delafossite AgInO₂ (R3̄m) by GGA-PBEsol (remark: doubtful: the gap is so narrow that the bands may be inverted) -> electron effective mass 0.30 m_e
ClCuSeTe (P2₁/c), free-standing 2D crystal, N = 2 layers by LDA (remark: doubtful) -> electron effective mass 2.95 m_e